film of Pm-3m YMg(111) on P6/mmm LaZn5(0001) / r2SCAN+rVV10 / work of interfacial separation 3.28 J m⁻² / minimum distance across the interface d_min 2.78 Å / ΔΦ (YMg relative to LaZn5) -1.91 eV
Pmmn Ag3Sn(001) on Fm-3m Cu(111) / r2SCAN+rVV10 / work of interfacial separation 2.20 J m⁻² / minimum distance across the interface d_min 2.46 Å / ΔΦ (Ag3Sn relative to Cu) -0.503 eV